Calculated properties

| Crystal | Symmetry | Case | Functional | Remark | ΔEB(Sb 3d) relative to Sb_Ge (q = +1) [eV] | Initial-state Sb 3d binding-energy shift with respect to the Sb_Ge defect with charge +1 [eV] | Core-hole screening contribution to the Sb 3d binding-energy shift with respect to substitutional Sb_Ge with charge +1 [eV] |
|---|---|---|---|---|---|---|---|
| diamond-cubic Ge | Fd-3m | Sb on Ge's site next to interstitial H, at the measured lattice, charge 0, atom: Sb with 4 Ge at 2.62 to 3.03 Å, part of the defect | r2SCAN ΔSCF | such values missed their lab check, which had only other elements; one k-point can split like atoms by about 0.3 eV | -0.80 | -0.81 | 0.01 |